Computed values

molybdenum osmium boride Mo2OsB2 (Pnnm), r2SCAN structure, axes c < a < b / r²SCAN / ρ₀λ product along a (constant mean free path approximation): 17.6 ×10⁻¹⁶ Ω m² / ρλ along the b axis at constant λ: 12.5 ×10⁻¹⁶ Ω m² / ρλ along the c axis at constant λ: 9.55 ×10⁻¹⁶ Ω m² / constant-mean-free-path ρλ (harmonic mean over the three principal axes): 12.4 ×10⁻¹⁶ Ω m²
CrB-type calcium monosilicide, r2SCAN structure, axes c < a < b / HSE / ρ₀λ product along a (constant mean free path approximation): 32.1 ×10⁻¹⁶ Ω m² / ρλ along the b axis at constant λ: 55.5 ×10⁻¹⁶ Ω m² / ρλ along the c axis at constant λ: 23.8 ×10⁻¹⁶ Ω m² / constant-mean-free-path ρλ (harmonic mean over the three principal axes): 32.9 ×10⁻¹⁶ Ω m²
yttrium iridium silicide YIrSi (Pnma), r2SCAN structure, axes b < a < c / r²SCAN / ρ₀λ product along a (constant mean free path approximation): 38.6 ×10⁻¹⁶ Ω m² / ρλ along the b axis at constant λ: 21.1 ×10⁻¹⁶ Ω m² / ρλ along the c axis at constant λ: 30.7 ×10⁻¹⁶ Ω m² / constant-mean-free-path ρλ (harmonic mean over the three principal axes): 28.3 ×10⁻¹⁶ Ω m²
C11b TaNi2, r2SCAN structure / r²SCAN (remark: the lattice has imaginary phonons at 295 K in one or more functionals) / ρ₀λ product along a (constant mean free path approximation): 12.4 ×10⁻¹⁶ Ω m² / ρλ along the c axis at constant λ: 16.3 ×10⁻¹⁶ Ω m² / constant-mean-free-path ρλ (harmonic mean over the three principal axes): 13.4 ×10⁻¹⁶ Ω m²
niobium vanadium silicide Nb4V2Si5 (Ibam), r2SCAN structure, axes c < a < b / r2SCAN + spin-orbit coupling / ρ₀λ product along a (constant mean free path approximation): 19.3 ×10⁻¹⁶ Ω m² / ρλ along the b axis at constant λ: 31.2 ×10⁻¹⁶ Ω m² / ρλ along the c axis at constant λ: 16.3 ×10⁻¹⁶ Ω m² / constant-mean-free-path ρλ (harmonic mean over the three principal axes): 20.6 ×10⁻¹⁶ Ω m²
BaAg5 (P6/mmm), r2SCAN structure / HSE / ρ₀λ product along a (constant mean free path approximation): 21.4 ×10⁻¹⁶ Ω m² / ρλ along the c axis at constant λ: 8.89 ×10⁻¹⁶ Ω m² / constant-mean-free-path ρλ (harmonic mean over the three principal axes): 14.6 ×10⁻¹⁶ Ω m²
calcium silicide Ca5Si3 (I4/mcm), r2SCAN structure / HSE (remark: the structure isn't fully relaxed; its Fermi surface is small, so slight doping could change this greatly) / ρ₀λ product along a (constant mean free path approximation): 226 ×10⁻¹⁶ Ω m² / ρλ along the c axis at constant λ: 184 ×10⁻¹⁶ Ω m² / constant-mean-free-path ρλ (harmonic mean over the three principal axes): 210 ×10⁻¹⁶ Ω m²
intermetallic PtCu3 (Pm-3m) / TASK (remark: not checked against measurements) / product of bulk resistivity and electron mean free path, ρ₀λ, for constant mean free path: 8.71 ×10⁻¹⁶ Ω m²
intermetallic YPd (Cmcm) / HSE (remark: not checked against measurements) / ρ₀λ product along a (constant mean free path approximation): 12.8 ×10⁻¹⁶ Ω m² / ρλ along the b axis at constant λ: 23.0 ×10⁻¹⁶ Ω m² / ρλ along the c axis at constant λ: 8.66 ×10⁻¹⁶ Ω m² / ρλ averaged over directions at constant λ: 12.6 ×10⁻¹⁶ Ω m²
LiIr (P-6m2), r2SCAN structure / LAK / ρ₀λ product along a (constant mean free path approximation): 5.46 ×10⁻¹⁶ Ω m² / ρλ along the c axis at constant λ: 935 ×10⁻¹⁶ Ω m² / constant-mean-free-path ρλ (harmonic mean over the three principal axes): 8.16 ×10⁻¹⁶ Ω m²
antiperovskite Y3TlC, r2SCAN structure / HSE (remark: its Fermi surface is small, so slight doping could change this greatly) / product of bulk resistivity and electron mean free path, ρ₀λ, for constant mean free path: 338 ×10⁻¹⁶ Ω m²
niobium selenide Nb5Se4 (I4/m), r2SCAN structure / r2SCAN + spin-orbit coupling / ρ₀λ product along a (constant mean free path approximation): 27.2 ×10⁻¹⁶ Ω m² / ρλ along the c axis at constant λ: 14.9 ×10⁻¹⁶ Ω m² / constant-mean-free-path ρλ (harmonic mean over the three principal axes): 21.3 ×10⁻¹⁶ Ω m²
Mo3CoB3 (Cmcm), r2SCAN structure, axes a < b < c / r²SCAN / ρ₀λ product along a (constant mean free path approximation): 14.3 ×10⁻¹⁶ Ω m² / ρλ along the b axis at constant λ: 22.1 ×10⁻¹⁶ Ω m² / ρλ along the c axis at constant λ: 13.1 ×10⁻¹⁶ Ω m² / constant-mean-free-path ρλ (harmonic mean over the three principal axes): 15.6 ×10⁻¹⁶ Ω m²
Pd3Tl2Se2 (R-3m), r2SCAN structure / LAK / ρ₀λ product along a (constant mean free path approximation): 23.1 ×10⁻¹⁶ Ω m² / ρλ along the c axis at constant λ: 25.8 ×10⁻¹⁶ Ω m² / constant-mean-free-path ρλ (harmonic mean over the three principal axes): 24.0 ×10⁻¹⁶ Ω m²
LaNi2Ge2 (I4/mmm), r2SCAN structure / HSE / ρ₀λ product along a (constant mean free path approximation): 13.0 ×10⁻¹⁶ Ω m² / ρλ along the c axis at constant λ: 9.55 ×10⁻¹⁶ Ω m² / constant-mean-free-path ρλ (harmonic mean over the three principal axes): 11.6 ×10⁻¹⁶ Ω m²
Cu3Au-type NbIr3, r2SCAN structure / HSE / product of bulk resistivity and electron mean free path, ρ₀λ, for constant mean free path: 14.2 ×10⁻¹⁶ Ω m²